Calculated properties

| formula | system | theory | remark | result |
|---|---|---|---|---|
| hydrolytic cleavage of the silicon–oxygen bond of the SiO2 model compound SiF3-OSiH3 by H3O⁺ in aqueous acid | associative pathway, 4 additional explicit waters, etchant concentration 1 mol/L | PBE0-D3(BJ)/SMD//B3LYP-D4 | this method missed its lab check; the change with temperature is unreliable; probably too high, as the hydronium must stay beside the bond | log10(k_Eyring/s⁻¹) per bond at 80 °C with 1 mol/L etchant 3.3; log10(k_Eyring/s⁻¹) per bond at 160 °C with 1 mol/L etchant 3.4 |
| the aqueous cleavage of the Si-O bond of Si(OSiH3)(OH)2-OSiH3 (a cluster model of SiO2) by F⁻ | 1 further explicit water, etchant at 1 mol/L, associative path | ωB97M-V/C-PCM//B3LYP-D4 | this method missed its lab check; the change with temperature is unreliable; with so few waters the barrier may be far off | log10(k_Eyring/s⁻¹) per bond at 80 °C with 1 mol/L etchant 5.7 |